Computed values

formula	case	functional	remark	adiabatic ionization energy [eV]
gaseous CuI2	name: copper diiodide	B2GP-PLYP-D3(BJ)//ωB97X-D3(BJ)	not checked against measurements; the double hybrid and the other functionals disagree; includes a large, rough spin-orbit shift; a ground state's spin is unsure	7.78